Q: What does HSE06 on r2SCAN geometries give for an O atom (bonded to 1 In, 1 Ga and 1 Zn; to 2 In, 1 Ga and 1 Zn without the defect; 2.88 Å from the defect) at an O vacancy holding one H (charge -1; as H on metal; the missing O was bonded to 2 In, 1 Ga and 1 Zn; nearest metals Zn at 1.6 Å, In at 2.0 Å, In at 2.7 Å, Ga at 3.3 Å and Zn at 3.4 Å) in low-density amorphous InGaZnO₄ (5.53 g/cm³) (remark: such values missed their lab check; a learned potential made the glass; metals trap two of the electrons, and in HSE06 such forms are almost never as stable as charge +1; includes a lasting rearrangement of the glass; the sign means little, as η is near 1)?
A: The ¹⁷O C_Q is 5.88 MHz.

Task: estimate the DFT-PBEsol result for He migration by the interstitial mechanism in α-Al2O3 (space group R-3c) (path: the lowest for long-range travel, charge 0) (remark: not checked against measurements).
Answer: E_mig 2.20 eV, activation volume for migration (positive when the barrier increases with pressure) 2.6 Å³, slope of migration energy vs. tensile biaxial strain in the (001) plane -149 meV/%, minimum strain derivative of the migration barrier over orientations, uniaxial stress along [100] (tensile strain positive) -86 meV/% and largest (most positive) strain coefficient of the migration energy among orientations, under uniaxial tension along [100] -35 meV/%

Q: What does optB88-vdW//rev-vdW-DF2 give for CH₃CH adsorbate on RuAl(100), Al-terminated (remark: the same calculation in rev-vdW-DF2 missed its lab check)?
A: The formation energy relative to CH₄(g) and H₂(g) is 1.67 eV.

Q: What does rev-vdW-DF2 give for the elementary step AlH₂(CH₂CHCH₂)* → AlH(CH₂CHCH₂)* + H* at the Al/Ir-terminated (110) surface of IrAl (remark: this method missed its lab check; a bond is so stretched that an adsorbate may be little more than its pieces)?
A: The intrinsic activation energy of the surface step, from the adsorbed reactant is 0.12 eV.